| compound | space group | system | functional | remark | result | expt. |
|---|---|---|---|---|---|---|
| γ-Si3N4 | Fd-3m | +2.4% biaxial strain in the (001) plane | PBEsol | doubtful | hole mass (harmonic mean over directions) 0.796 m_e; energy relative to the unstrained cell 16.25 meV/atom | - |
| orthorhombic Nb2 O5 | #55 | +0.75% equibiaxial strain in (010) | HSE06@PBE | - | calculated band gap 4.3 eV | unstrained Nb2 O5 (U3O8 type): band gap = 3.3 eV |
| wurtzite BeS | - | - | PBEsol | - | bulk modulus 97 GPa | BeS (F-43m): bulk modulus = 105 GPa |
| trigonal Bi1 Co1 Cu1 Sn1 | #156 | - | PET-OMat-S (machine-learned potential) | without LO-TO splitting | highest zone-center phonon 211 cm-1 | - |
| hexagonal B1 N1 | #187 | relaxed from P$\bar{6}$m2 | r2SCAN+rVV10 | - | shear modulus (Hill average) 101.8 GPa; Young's modulus (Hill average) 248.7 GPa; elastic constant C11 933.6 GPa; elastic constant C12 208.6 GPa; elastic constant C13 -1.16 GPa | B1 N1 (cubic, F-43m): shear modulus = 405 GPa (polycrystal, 298 K, binderless sintered, grain size 2-12 um); B1 N1 (α, P63/mmc): Young's modulus = 33.73 GPa (ceramic, 298 K, hot-pressed, perpendicular to pressing direction) |
| monoclinic Bi4 I1 O4 P1 | #12 | -2% equibiaxial strain in (010) | PBEsol | - | energy relative to the unstrained cell 5.549 meV/atom; mean in-plane stress, positive in tension -2.282 GPa | - |
| monoclinic Mg1 O6 V2 | #12 | [100] axis strained uniaxially by -0.8% | PET-MAD-S 1.6 (machine-learned potential) | - | energy relative to the unstrained cell 0.154 meV/atom; uniaxial stress, positive in tension -0.499 GPa | - |
| orthorhombic Ge1 O6 Pb2 | #21 | - | PBE | doubtful | hole mass (harmonic mean over directions) 5.365 m_e | - |
| rhombohedral Al3 O6 Sc1 | #155 | R32 chemical order, 50% hetero-pairs | rigid-ion Morse (force field) | - | shear modulus (Hill average) 102.7 GPa; Young's modulus (Hill average) 271.6 GPa; highest zone-centre vibration of the computed cell 906.2 cm⁻¹; energy relative to the R3 order 27.70 meV/atom; Poisson's ratio (Hill average) 0.322; longitudinal speed of sound in a polycrystal 9.925 km/s | - |
| tetragonal Cu1 Zn1 | #123 | - | LDA | doubtful: it includes the strain energy of another functional's geometry | energy relative to the CuPt type structure -34.06 meV/atom | - |
| rhombohedral Ge2 N4 Zr1 | #160 | uniaxial strain ∥ [0001]: +3%, transverse dimensions constant | PBEsol | doubtful | hole mass (harmonic mean over directions) 0.328 m_e; energy relative to the unstrained cell 6.822 meV/atom | - |
| tetragonal ordered InP$_{0.5}$As$_{0.5}$ | #115 | strained +6.75% in shear between [001] and [100] | r2SCAN | - | energy relative to the unstrained cell 16.18 meV/atom; shear stress 2.830 GPa | - |
| TiWNiCu | P4mm | - | PET-OMat-S (machine-learned potential) | - | volume 14 Å³/atom | - |
| rhombohedral C2 Hf1 Mo1 V1 | #160 | - | PET-OMat-S (machine-learned potential) | - | elastic constant C44 96.57 GPa; Poisson's ratio (Hill average) 0.275; longitudinal speed of sound in a polycrystal 6.258 km/s; transverse speed of sound in a polycrystal 3.484 km/s; elastic Debye temperature 503.0 K | - |
| hexagonal Co3 Pd2 Y1 | #182 | - | PBE | - | magnetic moment 0.8 μB/atom | - |
| tetragonal Ba2 O6 Ru1 Ti1 | #123 | - | MACE-MPA-0 (machine-learned potential) | - | elastic constant C44 89.84 GPa; Poisson's ratio (Hill average) 0.290; longitudinal speed of sound in a polycrystal 6.435 km/s; transverse speed of sound in a polycrystal 3.501 km/s; elastic Debye temperature 490.8 K | - |
| Ge2 Pt1 S3 Se3 | - | two-dimensional (2D) nanosheet, same cell size and shape as Sn$_{2}$PtS$_{3}$Se$_{3}$ | r2SCAN | doubtful | electron affinity 5.1 eV | - |
| orthorhombic Co2 Nb1 Ni1 Si2 | #31 | - | r2SCAN | - | density of states within about 0.4 eV of the Fermi level 0.693 states/eV per atom | - |
| cubic O2 Sn1 | #227 | - | HSE06@PBE | - | calculated smallest direct gap 3.507 eV | O2 Sn1 (rutile, P42/mnm): band gap = 3.5 eV |
| Tl4V2O7 | P-3m1 | - | HSE06 | - | calculated smallest direct gap 3.480 eV | - |
| monoclinic Ge8 Si3 Sn3 | #8 | - | SevenNet-0 (machine-learned potential) | without LO-TO splitting | highest zone-center phonon 384 cm-1 | - |
| cubic ordered Na$_{0.5}$Li$_{0.5}$Mn$_{2}$S$_{4}$ | #216 | - | PBE | - | largest spin moment on one atom 2.447 μB | - |
| trigonal Al3 As1 P1 Sb1 | #156 | - | MACE-MPA-0 (machine-learned potential) | - | volume 24 Å³/atom | - |
| AlIn3NSb3 | R3m | -1.2% biaxial strain in the (0001) plane | PBEsol | - | lattice constant a 8.383 Å; lattice constant c 10.49 Å; density 5.859 g/cm³; mean distance to the nearest neighbour 2.318 Å; shortest distance from In to its first shell of neighbours 2.253 Å; longest distance from In to its first shell of neighbours 2.253 Å | - |